DFT results

formula  system  theory  remark  (0/-1) charge transition level above the VBM of 4H-SiC [eV]
a regular C-C bond with added F near the interface of SiO2 on the polar faces of 4H-SiC (model 4)  1.1 Å into the 4H-SiC from interface 1, the Si face, (0001), of 4H-SiC against SiO2  HSE06  one site in one model; a metastable level; the passivant doesn't stay bonded at the defect; the defect moves or rebonds away from this site; its depth differs with its charge; this method missed its lab check  0.96